We ran transition-state theory on rev-vdW-DF2//r²SCAN+rVV10 on the reaction O-H* + MoO2Cl2 → O-MoO2Cl* + HCl at a full inhibitor layer of 1,2,4-triazole (bound by triazole + OH* → C2H2N3* + H2O; 3.4 per nm²) on amorphous SiO2 with 4.1 OH per nm² (1.45 nm² cell, gas at 10 Pa) (remark: not checked against measurements; one patch of a glass that a learned potential made; the slab has a lower form; with estimated vibrations) and found that its log10 of the net rate per site in s⁻¹ at 250 °C, ignoring competing reactions is -16.2, its log10 of the net rate per site in s⁻¹ at 400 °C, ignoring competing reactions is -12.7 and its log10 of the net rate per site in s⁻¹ at 550 °C, ignoring competing reactions is -10.4.